[RPA] 1T-zirconium disulfide, on the r2SCAN+rVV10 structure (remark: from hcp Zr): formation energy = -1.72 eV per atom [lab value: formation enthalpy -135.3 kcal/mol (298 K)]
[DFT (PBE)] K₂FeGe₃Se₈ in P2₁, No. 4: formation energy = -0.54 eV per atom
[PBE0] BaPd(IO₃)₄ in P1, No. 1: formation energy = -0.62 eV per atom
[hybrid DFT (HSE06)] Mo2BC in Cmcm: formation energy = -0.28 eV per atom